| crystal | space group | functional | remark | mixing energy relative to Ti<sub>2</sub>HfIr<sub>2</sub>CoAl<sub>2</sub> and Ti<sub>2</sub>HfIr<sub>2</sub>CoGa<sub>2</sub> in the P-4m2 structure [meV atom⁻¹] |
|---|---|---|---|---|
| Ti<sub>4</sub>Hf<sub>2</sub>Ir<sub>4</sub>Co<sub>2</sub>AlGa<sub>3</sub> | Fmm2 | OFR2 | doubtful: it includes the strain energy of another functional's geometry | 1.772 |
| Ti2HfIr2CoAlGa | I212121 | OFR2 | doubtful: it includes the strain energy of another functional's geometry | 3.226 |